r2SCAN gives tetragonal MnRhPt2 (space group P4/mmm) a reflectance (λ = 450 nm) of 63 %, a reflectance (λ = 550 nm) of 64 %, a reflectance (λ = 633 nm) of 63 % and a reflectance (λ = 650 nm) of 64 %.
r2SCAN predicts that YAu4Zn (space group C2/m) has a reflectance (λ = 450 nm) of 50 %, a reflectance (λ = 550 nm) of 64 %, a reflectance (λ = 633 nm) of 70 % and a reflectance (λ = 650 nm) of 71 %.
r2SCAN predicts that monoclinic Au6ZnGa2 (space group C2/m) has a reflectance (λ = 450 nm) of 69 %, a reflectance (λ = 550 nm) of 77 %, a reflectance (λ = 633 nm) of 80 % and a reflectance (λ = 650 nm) of 80 %.
r2SCAN predicts that tetragonal La2Ni3PdSb4 (space group P-4m2) has a reflectance (λ = 450 nm) of 42 %, a reflectance (λ = 550 nm) of 48 %, a reflectance (λ = 633 nm) of 50 % and a reflectance (λ = 650 nm) of 50 %.
r2SCAN predicts that orthorhombic TiZn16 (space group Cmcm) has a reflectance (λ = 450 nm) of 72 %, a reflectance (λ = 550 nm) of 69 %, a reflectance (λ = 633 nm) of 68 % and a reflectance (λ = 650 nm) of 68 %.
r2SCAN gives orthorhombic BaIn2Ga4 (space group Immm) a reflectance (λ = 450 nm) of 65 %, a reflectance (λ = 550 nm) of 66 %, a reflectance (λ = 633 nm) of 65 % and a reflectance (λ = 650 nm) of 64 %.
r2SCAN+rVV10 gives tetragonal SnBi (space group I-4m2) a reflectance (λ = 450 nm) of 84 %, a reflectance (λ = 550 nm) of 86 %, a reflectance (λ = 633 nm) of 87 % and a reflectance (λ = 650 nm) of 87 %.
r2SCAN gives rhombohedral La2Mg3Al (space group R-3m) a reflectance (λ = 450 nm) of 62 %, a reflectance (λ = 550 nm) of 65 %, a reflectance (λ = 633 nm) of 65 % and a reflectance (λ = 650 nm) of 65 %.
r2SCAN gives Ba4SrInGa5 (space group P-6m2) a reflectance (λ = 450 nm) of 47 %, a reflectance (λ = 550 nm) of 48 %, a reflectance (λ = 633 nm) of 48 % and a reflectance (λ = 650 nm) of 48 %.
r2SCAN gives tetragonal Ba5Mg4Ga (space group P4/mmm) a reflectance (λ = 450 nm) of 52 %, a reflectance (λ = 550 nm) of 56 %, a reflectance (λ = 633 nm) of 52 % and a reflectance (λ = 650 nm) of 51 %.
r2SCAN gives tetragonal TiVAl6 (space group P4/mmm) a reflectance (λ = 450 nm) of 53 %, a reflectance (λ = 550 nm) of 56 %, a reflectance (λ = 633 nm) of 52 % and a reflectance (λ = 650 nm) of 51 %.
r2SCAN gives rhombohedral Pt2AuB (space group R-3m) a reflectance (λ = 450 nm) of 46 %, a reflectance (λ = 550 nm) of 54 %, a reflectance (λ = 633 nm) of 57 % and a reflectance (λ = 650 nm) of 57 %.